Computed values

crystal, space group, theory, remark, frequency of the lowest Γ-point optical mode (negative values denote imaginary frequencies) [cm-1]
HfCoPt2, I4/mmm, PET-OMat-S (machine-learned potential), -, 96.83
MgIn₂Ga, "I4̄m2, no. 119", SevenNet-l3i5 (machine-learned potential), -, 44.93
Rb₂KAt₃, "P3̄m1, no. 164", PET-MAD-S 1.6 (machine-learned potential), -, 27.77
Ti₆CO₂, "Pnnm, no. 58", MACE-MPA-0 (machine-learned potential), -, 108.7
Pb2CdSSe2, Imm2, GGA-PBEsol, -, 13.01
TaPt2, I4/mmm, GGA-PBEsol, -, 112.0
Ti₅AlSb₂, "I4/mcm, no. 140", GGA-PBEsol, -, 79.98
Mn₄AlSnC₂, "P6̄m2, no. 187", SevenNet-0 (machine-learned potential), not the ground state, 51.86
BaAgSbSe₃, "P2₁/m, no. 11", MACE-MPA-0 (machine-learned potential), -, 31.20
IrCo4, I4/mmm, GGA-PBEsol, -, 111.7
BaFe₂Si₂, "I4/mmm, no. 139", PET-OMat-S (machine-learned potential), -, 111.3
NbRuNiAl, "F4̄3m, no. 216", GGA-PBEsol, -, 138.7
In₃SbS₆, "P2₁/m, no. 11", GGA-PBEsol, -, 17.53
BaVRuO₆, "P312, no. 149", GGA-PBEsol, not the ground state, -115.7
InAl₄P₃Sb₂, "R3m, no. 160", GGA-PBEsol, -, 37.34
Hf₅Mn₄Fe, "P4/mmm, no. 123", GGA-PBEsol, -, 43.33
FeNi₂, "P6̄2m, no. 189", EAM (force field), -, -99.31
Zr₂Ru₃PdSi₃, "Amm2, no. 38", PET-OMAD-S (machine-learned potential), -, 112.4
Mg₄Rh₂Ag₃, "P3̄m1, no. 164", GGA-PBEsol, -, 70.77
Pd₂Ni₃, "R3̄m, no. 166", EAM (force field), -, 61.43
CaPdIn2, Cmcm, GGA-PBEsol, -, 73.31
SbAt₃, "R3̄, no. 148", r2SCAN+D3(BJ), -, 28.15
PtNi6Zn2, C2/m, MACE-MPA-0 (machine-learned potential), -, 86.33
RhNi2Te6, P-31m, PET-OMat-S (machine-learned potential), -, 78.25